First-principles data

crystal  symmetry  system  method  remark  axial ⁹¹Zr hyperfine coupling b (A∥ = a + 2b) [MHz]
monoclinic ZrO2  P21/c  Si on Zr's site, charge +1, spin 1/2, about C1 symmetry, nucleus: Zr with 7 O at 2.08 to 2.19 Å, 2.08 Å from the atom with the most spin  DFT-HSE06  the isotropic part lacks core polarization  0.46